Computed values

- tetragonal Tl₅Te₂I (I4/mcm): r²SCAN+rVV10 compression modulus 23 GPa
- orthorhombic Bi₂Se₂S (Pnma): r²SCAN+rVV10 compression modulus 30 GPa
- monoclinic Ca₂(CN₂)Cl₂ (C2/m): r2SCAN compression modulus 54 GPa
- tetragonal iron rhodium silicide Fe₂Rh₃Si (P4/mmm): r2SCAN compression modulus 218 GPa
- orthorhombic Mg₂FeO₂(BO₃) (Pbam): r²SCAN+U compression modulus 168 GPa
- orthorhombic lanthanum molybdenum nitride LaMoN₃ (Ama2): r2SCAN compression modulus 118 GPa
- tetragonal TiTa₇Fe₄Ir₆Sn₈ (P4̄m2): PBEsol compression modulus 197 GPa
- beta-mercury sulfide: r²SCAN+rVV10 compression modulus 62 GPa; vs expt.: HgS (phase not stated): bulk modulus = 68.6 GPa
- tetragonal cobalt nickel palladium hydride Co₄Ni₇PdH (P4/mmm): r2SCAN compression modulus 215 GPa
- ZrAuGa (F-43m): r2SCAN compression modulus 129 GPa
- orthorhombic barium lutetium sulfide BaLu₂S₄ (Pnma): r2SCAN compression modulus 68 GPa
- suolunite (Ca2Si2O5(OH)2·H2O) (Fdd2): r2SCAN compression modulus 65 GPa